C15H14N2O2S (P-1) / r2SCAN+rVV10 / mean Bader basin volume (C): 10.2 Å³ / mean Bader basin volume (H): 6.1 Å³ / mean Bader basin volume (O): 15.9 Å³ / mean Bader basin volume (N): 13.3 Å³ / mean Bader basin volume (S): 32.1 Å³
Zn7Ni (Fm-3m) / r²SCAN / mean Bader basin volume (Ni): 13.5 Å³ / mean Bader basin volume (Zn): 13.2 Å³
Pd2Ni2Ti2ZrAs4 (Pm) / r²SCAN / mean Bader basin volume (Zr): 13.6 Å³ / mean Bader basin volume (Ti): 10.5 Å³ / mean Bader basin volume (Ni): 12.8 Å³ / mean Bader basin volume (Pd): 17.7 Å³ / mean Bader basin volume (As): 20.5 Å³
RhCoLaAs2 (P4/nmm) / r²SCAN / mean Bader basin volume (La): 20.7 Å³ / mean Bader basin volume (Co): 13.7 Å³ / mean Bader basin volume (Rh): 18.2 Å³ / mean Bader basin volume (As): 18.6 Å³
Mn6O5F7 (P1) / r2SCAN+U / mean Bader basin volume (Mn): 8.3 Å³ / mean Bader basin volume (O): 12.9 Å³ / mean Bader basin volume (F): 12.4 Å³
CuAgBr6 (P-1) / r2SCAN+rVV10 / mean Bader basin volume (Ag): 19.1 Å³ / mean Bader basin volume (Cu): 12.1 Å³ / mean Bader basin volume (Br): 34.4 Å³
SnP2N4 (Cmm2) / r²SCAN / mean Bader basin volume (Sn): 23.9 Å³ / mean Bader basin volume (P): 3.4 Å³ / mean Bader basin volume (N): 15.8 Å³
C12H16N2O12 (P-1) / r2SCAN+rVV10 / mean Bader basin volume (C): 6.7 Å³ / mean Bader basin volume (H): 3.7 Å³ / mean Bader basin volume (O): 15.9 Å³ / mean Bader basin volume (N): 13.7 Å³
AlCeSi2 (P-3m1) / r²SCAN / mean Bader basin volume (Ce): 21.5 Å³ / mean Bader basin volume (Al): 8.3 Å³ / mean Bader basin volume (Si): 26.8 Å³
Tm3Ru4Ge13 (Pm-3n) / r²SCAN / mean Bader basin volume (Tm): 15.3 Å³ / mean Bader basin volume (Ru): 18.2 Å³ / mean Bader basin volume (Ge): 18.4 Å³
Zr3O3N2 (Cm) / r²SCAN / mean Bader basin volume (Zr): 10.9 Å³ / mean Bader basin volume (O): 16.3 Å³ / mean Bader basin volume (N): 16.4 Å³
PdPtZnIn (F-43m) / r²SCAN / mean Bader basin volume (Pd): 17.1 Å³ / mean Bader basin volume (Pt): 20.6 Å³ / mean Bader basin volume (Zn): 11.6 Å³ / mean Bader basin volume (In): 14.3 Å³
LaSnBi (Cmcm) / r2SCAN+rVV10 / mean Bader basin volume (La): 24.5 Å³ / mean Bader basin volume (Sn): 34.4 Å³ / mean Bader basin volume (Bi): 34.3 Å³
AuMg2Ca (Cmcm) / r²SCAN / mean Bader basin volume (Ca): 16.0 Å³ / mean Bader basin volume (Mg): 14.6 Å³ / mean Bader basin volume (Au): 50.1 Å³
NiCuAs6 (C2/m) / r²SCAN / mean Bader basin volume (Ni): 12.2 Å³ / mean Bader basin volume (Cu): 12.7 Å³ / mean Bader basin volume (As): 20.8 Å³
NH4CoPO4·H2O (Pnma) / r2SCAN+U+rVV10 / mean Bader basin volume (N): 16.4 Å³ / mean Bader basin volume (H): 2.2 Å³ / mean Bader basin volume (Co): 9.3 Å³ / mean Bader basin volume (P): 2.8 Å³ / mean Bader basin volume (O): 14.8 Å³